DFT results

Formula & Symmetry & Theory & Remark & Result \\
\hline
Bi₄O₃Te₃ & R3m & LDA & - & calculated bandgap energy 0.4 eV \\
Ca₆Fe₂O & Fm3̄m & PET-OMat-S (machine-learned potential) & without LO-TO splitting & ω_max(Γ) 291 cm^-1 \\